Computed values

* alpha-Al2O3, vacancy on the O sublattice neighboring C replacing O, total magnetization (μB): 0 for q = +2, 1 for q = +1, metastable minimum for q = +2: HISS (remark: a lower electronic state was found; such values missed their lab check) relaxation energy (charge +2, from the geometry of charge +1) 1.46 eV, relaxation energy (charge +1, from the geometry of charge +2) 3.64 eV
* sinoite (Si2N2O), Bi replacing Si, N↑ − N↓ equivalent to 1 μB at q = 0 and 0 μB at q = -1: HISS (remark: such values missed their lab check) relaxation energy (charge 0, from the geometry of charge -1) 1.16 eV, Huang Rhys factor (charge 0, from the geometry of charge -1) 54, effective phonon energy (charge 0, along the 0/-1 configuration coordinate) 18 meV, relaxation energy (charge -1, from the geometry of charge 0) 1.24 eV, Huang Rhys factor (charge -1, from the geometry of charge 0) 44, effective phonon energy (charge -1, along the 0/-1 configuration coordinate) 24 meV
* baddeleyite-type HfO2, F replacing O neighboring Ba replacing Hf, O site, CN = 3 (Hf), d_avg = 2.08 Å, M = 1 μB (q = 0), 0 μB (q = -1): HSE06 hybrid DFT (remark: one charge is never the lowest (negative U); such values missed their lab check) relaxation energy (charge 0, from the geometry of charge -1) 1.20 eV, Huang Rhys factor (charge 0, from the geometry of charge -1) 49, effective phonon energy (charge 0, along the 0/-1 configuration coordinate) 20 meV, relaxation energy (charge -1, from the geometry of charge 0) 1.63 eV, Huang Rhys factor (charge -1, from the geometry of charge 0) 65, effective phonon energy (charge -1, along the 0/-1 configuration coordinate) 22 meV
* beta-Si3N4 (P63/m), Mg on Si's site next to Si on N's site, on the N site with 3 Si neighbours at a mean 1.73 Å, net spin 0 μB at charge +1 and 1 μB at charge 0: HISS (remark: such values missed their lab check) relaxation energy (charge +1, from the geometry of charge 0) 1.03 eV, Huang Rhys factor (charge +1, from the geometry of charge 0) 23, effective phonon energy (charge +1, along the +1/0 configuration coordinate) 38 meV, relaxation energy (charge 0, from the geometry of charge +1) 1.08 eV, Huang Rhys factor (charge 0, from the geometry of charge +1) 24, effective phonon energy (charge 0, along the +1/0 configuration coordinate) 40 meV
* antiferrodistortive SrTiO3, Zn replacing Ti, N↑ − N↓ equivalent to 1 μB at q = -1 and 0 μB at q = -2: HSE06 hybrid DFT (remark: one charge is never the lowest (negative U); depends on the cell's size; may include a distortion of the host itself; from an extrapolated curve; such values missed their lab check) relaxation energy (charge -1, from the geometry of charge -2) 1.14 eV, Huang Rhys factor (charge -1, from the geometry of charge -2) 34
* diamond cubic Si (Fd-3m), C on Si's site next to Pt on Si's site, net spin 0 μB at charge 0 and 1 μB at charge -1: HSE06 hybrid DFT (remark: such values missed their lab check) relaxation energy (charge 0, from the geometry of charge -1) 0.11 eV, Huang Rhys factor (charge 0, from the geometry of charge -1) 5.1, effective phonon energy (charge 0, along the 0/-1 configuration coordinate) 22 meV, relaxation energy (charge -1, from the geometry of charge 0) 0.11 eV, Huang Rhys factor (charge -1, from the geometry of charge 0) 5.0, effective phonon energy (charge -1, along the 0/-1 configuration coordinate) 21 meV
* α-Ge, Ru at a substitutional site: r2SCAN with HSE06 band edges (remark: an unsure finite-size correction; unreliable, as a larger cell changes the relaxation energy greatly; this method missed its lab check on levels) relaxation energy (hole capture at charge -1) 0.17 eV
* wurtzite AlN (P6_3mc, no. 186), interstitial Al, total magnetization (μB): 1 for q = 0, 0 for q = -1, metastable minimum for q = 0: HISS (remark: such values missed their lab check) relaxation energy (charge 0, from the geometry of charge -1) 1.17 eV, Huang Rhys factor (charge 0, from the geometry of charge -1) 35, effective phonon energy (charge 0, along the 0/-1 configuration coordinate) 29 meV, relaxation energy (charge -1, from the geometry of charge 0) 0.97 eV, Huang Rhys factor (charge -1, from the geometry of charge 0) 29, effective phonon energy (charge -1, along the 0/-1 configuration coordinate) 29 meV
* alpha-quartz GeO2 (P3121), vacancy of Ge, net spin 1 μB at charge -1 and 0 μB at charge -2, in a metastable form at charge -1: HISS (remark: one charge is never the lowest (negative U); such values missed their lab check) relaxation energy (charge -1, from the geometry of charge -2) 2.41 eV, relaxation energy (charge -2, from the geometry of charge -1) 1.84 eV
* monoclinic ZrO2 (P2_1/c, no. 14), Pb replacing Zr, N↑ − N↓ equivalent to 0 μB at q = 0 and 1 μB at q = -1: r2SCAN meta-GGA (remark: one charge is never the lowest (negative U); such values missed their lab check) relaxation energy (charge 0, from the geometry of charge -1) 1.01 eV, Huang Rhys factor (charge 0, from the geometry of charge -1) 18, effective phonon energy (charge 0, along the 0/-1 configuration coordinate) 51 meV, relaxation energy (charge -1, from the geometry of charge 0) 1.01 eV, Huang Rhys factor (charge -1, from the geometry of charge 0) 19, effective phonon energy (charge -1, along the 0/-1 configuration coordinate) 47 meV
* zircon-type ZrSiO4, vacancy on the Zr sublattice, N↑ − N↓ equivalent to 1 μB at q = -3 and 0 μB at q = -4: HSE06 hybrid DFT (remark: one charge is never the lowest (negative U); such values missed their lab check) relaxation energy (charge -3, from the geometry of charge -4) 0.97 eV, Huang Rhys factor (charge -3, from the geometry of charge -4) 19, effective phonon energy (charge -3, along the -3/-4 configuration coordinate) 43 meV, relaxation energy (charge -4, from the geometry of charge -3) 1.54 eV, Huang Rhys factor (charge -4, from the geometry of charge -3) 26, effective phonon energy (charge -4, along the -3/-4 configuration coordinate) 53 meV
* InGaZnO4 (P2/m, no. 10), Sn replacing In neighboring Li replacing Zn, cation-ordered structure, In site coordinated by 6 O, average distance 2.19 Å, total magnetic moment 2 μB for q = +2 and 1 μB for q = +1: HISS (remark: the pair isn't bound at some charges; from an extrapolated curve; such values missed their lab check) relaxation energy (charge +2, from the geometry of charge +1) 1.19 eV, Huang Rhys factor (charge +2, from the geometry of charge +1) 34